Computed values

Task: estimate the r²SCAN result for Fe3Ir2 (space group P-3m1).
Answer: theoretical density 13.92 g/cc, formation energy with respect to competing phases 139 meV atom⁻¹, cohesive energy Ec 5.70 eV atom⁻¹ and electronic density of states at the Fermi level N(EF) 0.95 per eV per atom